{"compound": "Ti2Fe4SnC", "space_group": "No. 123", "method": "DFT (PBE)", "remark": "doubtful: the average over energy may be far from the value at the Fermi level itself, and can even change the other way", "density of states within about 0.2 eV of the Fermi energy [states/eV per atom]": 0.278}
{"compound": "TiFe3O6", "space_group": "No. 146", "method": "r2SCAN meta-GGA", "density of states within about 0.2 eV of the Fermi energy [states/eV per atom]": 0.355, "spin polarization ratio near the Fermi energy [%]": -30.44, "maximum spin magnetic moment on a single atom [μB]": 3.938}
{"compound": "Ge3C", "space_group": "P3m1", "method": "DFT (PBE)", "remark": "doubtful", "density of states within about 0.2 eV of the Fermi energy [states/eV per atom]": 0.174, "average v_F [10⁵ m/s]": 4.592}
{"compound": "Ti3ZrSi4", "space_group": "Pmmm", "method": "DFT (PBE)", "density of states within about 0.2 eV of the Fermi energy [states/eV per atom]": 0.589}
{"compound": "ZnGeAs2", "space_group": "No. 160", "system": "shear strain of +1.8% between the [1-100] and [0001] directions", "method": "rSCAN", "remark": "doubtful: the k-mesh, or the interpolation on it, may be too coarse", "density of states within about 0.2 eV of the Fermi energy [states/eV per atom]": 0.127}
{"compound": "NbC", "space_group": "P63/mmc", "method": "DFT-LDA", "density of states within about 0.2 eV of the Fermi energy [states/eV per atom]": 0.453, "average v_F [10⁵ m/s]": 5.908}
{"compound": "HfW2ZrN2", "space_group": "No. 99", "method": "DFT-LDA", "density of states within about 0.2 eV of the Fermi energy [states/eV per atom]": 0.697}
{"compound": "YBaCuFeO5", "space_group": "No. 99", "system": "(001) plane strained biaxially by -1.5%", "method": "DFT (PBEsol)", "density of states within about 0.2 eV of the Fermi energy [states/eV per atom]": 0.224, "maximum spin magnetic moment on a single atom [μB]": 3.549}